[r2SCAN] SrAl2S4 (space group I-4): magnetic moment = 0.00 μB per atom